formula & space group & case & experimental value & theory & remark & result \\
\hline
monoclinic HfTaSn$_{2}$S$_{8}$ & P2/m & - & - & rev-vdW-DF2 & doubtful: it includes the strain energy of another functional's geometry & E$_{f}$ -0.94 eV atom⁻¹ \\
theta-Al$_{2}$O$_{3}$ & - & (001) surface, 16.4 Å film & Al2O3 (phase not stated): mean surface energy 0.905 J/m² (polycrystal) & LDA & doubtful: it includes the strain energy of another functional's geometry & specific surface energy 2.18 J/m2 \\
ZnInGaTe4 & I-4 & - & - & GGA-PBE & - & ρ 5.426 g/cm³; average nearest-neighbor distance ⟨d$_{NN}$⟩ 2.707 angstrom; a 6.108 angstrom; lattice parameter c 12.47 angstrom; mean interatomic distance between indium and its 4 nearest neighbouring atoms 2.846 angstrom; mean interatomic distance between gallium and its 4 nearest neighbouring atoms 2.679 angstrom \\
orthorhombic Co$_{2}$NiCu$_{2}$ & Immm & (001) surface, 12.4 Å film & - & LDA & - & magnetic moment 0.73 Bohr magnetons per atom \\